Formula & Space group & System & Functional & Remark & Result \\
\hline
unfunctionalized MgO(100) & - & ordered monolayer of the amine C18H39N (R-NH2 → RNH2*, R = octadecyl), coverage 3.25 molecules nm⁻², 2 per surface cell & r2SCAN+rVV10 on rev-vdW-DF2 geometries & not checked against measurements & energy of reaction per attached molecule starting from the unfunctionalised substrate and the gas (negative if downhill) -2.18 eV \\
amorphous In-Zn mixed oxide with a molar In-to-Zn ratio of 1:2 & - & H on metal at an O vacancy holding one H (charge +1) & LAK on r2SCAN geometries & such values missed their lab check, which had only other elements; a learned potential made the glass; some sites include a lasting rearrangement of the glass & mean ²H abs(C_Q), 6 sites bonded to 2 Zn 0.056 MHz; mean ²H abs(C_Q), 3 sites bonded to 3 Zn 0.043 MHz \\
an extra Y atom in amorphous SiOₓ with x = 1.5 & - & charge +3, Fermi level at mid-gap, mean over cells' lowest sites & PBEsol on r2SCAN geometries & not checked against measurements; the glass is a bond-switching model; the glass settled further in some cells & solution energy with respect to elemental bulk Y 2.61 eV; solution energy relative to a free yttrium atom -2.00 eV \\
β-Ga2O3 & C2/m & C on O's site next to Cl on O's site, charge 0, spin 1/2, on the O site with 3 Ga at a mean 1.91 Å and the O site with 4 Ga at a mean 2.01 Å, about Cs symmetry, nucleus: C with 4 Ga at 1.91 to 2.19 Å, part of the defect and with the most spin & DD-PBE0 on HSE06 geometries & this charge is never the stable one & isotropic HFCC for ¹³C 43.5 MHz; b(¹³C) (where A∥ = a + 2b) 58.9 MHz; Voronoi spin population of the atom 0.671 electrons \\
isolated slab with 6 metal-atom layers built from bulk P42/nmc ZrO$_{2}$ in the (001) orientation & - & indices for (a, b, c) = (3.6, 3.6, 5.2) Å, 1 NH$_{3}$(ads) per 26 Å² on each side & one-shot HSE06 on r2SCAN+rVV10 orbitals and geometries & not checked against measurements; the film left that phase as it relaxed, and what it became depends on the search; the bare film is only metastable & adsorption energy per NH$_{3}$ relative to the bare film (negative if favorable) -1.275 eV \\
reaction Rh(cyclo[CCHCHCHCH])* → Rh* + cyclo[CCHCHCHCH]* on Si-terminated MnP-type RhSi(011) (axes b < a < c) precovered with 15.2 Si per nm² & - & supercell area of 1.58 nm² & harmonic transition-state theory on r2SCAN+rVV10//rev-vdW-DF2 & the same calculation in rev-vdW-DF2 missed its lab check on clean surfaces' barriers; the saddle has no imaginary mode on a rigid slab; the surface itself rearranges & 300 °C reverse rate constant per site at unit coverages, log10(k/s⁻¹) 3.5 \\
amorphous In-Ga oxide (In:Ga = 1:5) & - & O atom (bonded to 2 In and 2 Ga; 3.15 Å from the defect) at interstitial H (charge -1; as a hydroxyl; nearest metals Ga at 2.6 Å, In at 2.7 Å, Ga at 2.8 Å, Ga at 2.9 Å and Ga at 3.2 Å) & LAK on r2SCAN geometries & such values missed their lab check; a learned potential made the glass; metals trap two of the electrons, and in HSE06 such forms are almost never as stable as charge +1; includes a lasting rearrangement of the glass & ¹⁷O quadrupole coupling constant (C_Q) -1.50 MHz \\
rupture of the Si–N linkage upon HF$_{2}$⁻ attack on Si(NH$_{2}$)$_{2}$F–NHSiH$_{3}$ (a molecular model of silicon nitride) in aqueous media & - & 6 additional explicit water molecules, 1 M etchant, associative mechanism & r2SCAN-D4/SMD//B3LYP-D4 & this method missed its lab check; the change with temperature is unreliable; probably overstates the barrier, as another protonated group would leave first; another path, with a much lower barrier, may be taken instead; ωB97M-V's Si-N barriers are far below those from measured etch rates & common logarithm of the transition-state theory (TST) rate per bond per second in 1 molar etchant at 80 °C 3.6 \\